{"formula": "monoclinic zirconia", "sg": "P21/c, No. 14", "case": "Cl-on-O substitution complexed with a F-on-O substitution (ClO–FO), charge -1, spin 1/2, on the O site with 3 Zr at a mean 2.09 Å and the O site with 3 Zr at a mean 2.09 Å, about C1 symmetry, nucleus: Zr with 7 O at 2.06 to 2.26 Å, 3.19 Å from the atom with the most spin", "xc": "HSE06", "remark": "this charge is never the stable one", "Voronoi atomic spin population ρ [electrons]": 0.146, "site-projected net spin of s character (PAW sphere) [electrons]": 0.010, "l = 1 component of the spin population in the atom's PAW sphere [electrons]": 0.001, "d-projected spin magnetization within the atom's PAW sphere [electrons]": 0.101, "f component of the site's PAW-sphere spin magnetisation [electrons]": 0.001}
{"formula": "polar orthorhombic hafnium oxide", "sg": "Pca21, No. 29", "case": "Y-on-Hf substitution complexed with an O-site vacancy (YHf–VO), charge 0, spin 1/2, on the O site with 3 Hf at a mean 2.10 Å, about C1 symmetry, nucleus: Hf with 7 O at 2.04 to 2.26 Å, 3.51 Å from the atom with the most spin", "xc": "r²SCAN on HSE06 geometries", "remark": "the electron may be partly the host's own", "Voronoi atomic spin population ρ [electrons]": 0.006}
{"formula": "cubic yttrium oxide", "case": "Ca-on-Y substitution complexed with a Si-on-Y substitution (CaY–SiY), charge -1, spin 1/2, on the Y site with 6 O at a mean 2.28 Å and the Y site with 6 O at a mean 2.28 Å, about C1 symmetry, nucleus: Y with 6 O at 2.22 to 2.68 Å, 3.89 Å from the atom with the most spin", "xc": "r²SCAN on HSE06 geometries", "remark": "this charge is never the stable one", "Voronoi atomic spin population ρ [electrons]": 0.205}
{"formula": "zinc-blende GaP", "sg": "F-43m", "case": "Mg on Ga's site next to interstitial H, charge -1, spin 1/2, about Cs symmetry, nucleus: Ga with 4 P at 2.34 to 2.37 Å and 1 H at 2.61 Å, 3.88 Å from the atom with the most spin, mean of 2 alike", "xc": "HSE06", "remark": "this charge is never the stable one", "Voronoi atomic spin population ρ [electrons]": 0.011, "site-projected net spin of s character (PAW sphere) [electrons]": 0.009, "l = 1 component of the spin population in the atom's PAW sphere [electrons]": 0.001, "d-projected spin magnetization within the atom's PAW sphere [electrons]": 0.002}
{"formula": "HfZrO4 (HZO)", "sg": "Pc, No. 7", "case": "Al-on-Hf substitution complexed with a Ta-on-Hf substitution (AlHf–TaHf), polar orthorhombic phase, Hf and Zr in alternate (001) planes, charge -1, spin 1/2, about C1 symmetry, nucleus: Zr with 7 O at 2.08 to 2.29 Å, 3.39 Å from the atom with the most spin", "xc": "DD-PBE0 on HSE06 geometries", "Voronoi atomic spin population ρ [electrons]": 0.011}
{"formula": "β-silicon carbide", "case": "C-on-Si antisite complexed with a H interstitial (C_Si–H_i), 3C polytype, charge 0, spin 1/2, about C3v symmetry, nucleus: Si with 4 C at 1.87 to 1.95 Å, 3.06 Å from the atom with the most spin, mean of 6 alike", "xc": "r²SCAN on HSE06 geometries", "Voronoi atomic spin population ρ [electrons]": 0.017}
{"formula": "rutile TiO2", "sg": "P42/mnm", "case": "Ru on Ti's site, charge +2, spin 1, about C2 symmetry, nucleus: Ti with 6 O at 1.83 to 2.12 Å, 3.04 Å from the atom with the most spin, mean of 2 alike", "xc": "PBEsol on HSE06 geometries", "Voronoi atomic spin population ρ [electrons]": 0.014}
{"formula": "wurtzite gallium nitride", "case": "Mg-on-Ga substitution complexed with a P-on-N substitution (MgGa–PN), charge 0, spin 1/2, about C3v symmetry, nucleus: Ga with 3 N at 1.92 to 1.95 Å and 1 P at 2.23 Å, 2.23 Å from the atom with the most spin, mean of 3 alike", "xc": "HSE06", "Voronoi atomic spin population ρ [electrons]": 0.010, "site-projected net spin of s character (PAW sphere) [electrons]": -0.002, "d-projected spin magnetization within the atom's PAW sphere [electrons]": 0.006}
{"formula": "wurtzite aluminum nitride", "case": "C-on-N substitution complexed with a Li-on-Al substitution (CN–LiAl), charge 0, spin 1/2, about Cs symmetry, nucleus: C with 1 N at 1.55 Å and 4 Al at 1.90 to 2.27 Å, part of the defect and with the most spin", "xc": "r²SCAN on HSE06 geometries", "remark": "this charge is never the stable one", "Voronoi atomic spin population ρ [electrons]": 0.584}
{"formula": "c-silicon", "case": "substitutional Ga complexed with substitutional S (GaSi–SSi), charge 0, spin 1/2, about C3v symmetry, nucleus: Si with 4 Si at 2.35 to 2.37 Å, 3.78 Å from the atom with the most spin, mean of 6 alike", "xc": "DD-PBE0 on HSE06 geometries", "remark": "probably depends on the cell's size", "Voronoi atomic spin population ρ [electrons]": 0.014}
{"formula": "rutile tin dioxide", "sg": "P42/mnm, No. 136", "case": "Rh-on-Sn substitution (RhSn), charge +1, spin 1, about D2h symmetry, nucleus: Sn with 6 O at 2.05 to 2.13 Å, 3.73 Å from the atom with the most spin, mean of 4 alike", "xc": "r²SCAN on HSE06 geometries", "Voronoi atomic spin population ρ [electrons]": -0.001}
{"formula": "α-alumina", "case": "Hf-on-Al substitution complexed with a Mg-on-Al substitution (HfAl–MgAl), charge +1, spin 1/2, about C1 symmetry, nucleus: Al with 6 O at 1.85 to 1.95 Å, 3.28 Å from the atom with the most spin", "xc": "DD-PBE0 on HSE06 geometries", "Voronoi atomic spin population ρ [electrons]": -0.001}
{"formula": "diamond-cubic germanium", "sg": "Fd-3m, No. 227", "case": "As–vacancy pair (E center) (AsGe–VGe), at the measured lattice, charge 0, spin 1/2, about Cs symmetry, nucleus: Ge with 4 Ge at 2.44 to 2.47 Å, 4.19 Å from the atom with the most spin, mean of 2 alike", "xc": "HSE06", "remark": "probably depends on the cell's size; sensitive to the k-mesh", "Voronoi atomic spin population ρ [electrons]": 0.038, "site-projected net spin of s character (PAW sphere) [electrons]": 0.002, "l = 1 component of the spin population in the atom's PAW sphere [electrons]": 0.022, "d-projected spin magnetization within the atom's PAW sphere [electrons]": 0.001}
{"formula": "HfSiO4 (hafnium silicate)", "sg": "I41/amd, No. 141", "case": "Al-on-Si substitution complexed with an Y-on-Hf substitution (AlSi–YHf), charge -1, spin 1/2, about Cs symmetry, nucleus: Hf with 8 O at 2.09 to 2.26 Å, 2.26 Å from the atom with the most spin", "xc": "r²SCAN on HSE06 geometries", "Voronoi atomic spin population ρ [electrons]": -0.011}
{"formula": "hexagonal La2O3", "sg": "P-3m1", "case": "Hf on La's site next to Hf on La's site, charge -1, spin 1/2, about C1 symmetry, nucleus: Hf with 5 O at 2.05 to 2.16 Å, part of the defect, 7.63 Å from the atom with the most spin", "xc": "r²SCAN on HSE06 geometries", "remark": "this charge is never the stable one; the cell is far too small for this state", "Voronoi atomic spin population ρ [electrons]": 0.003}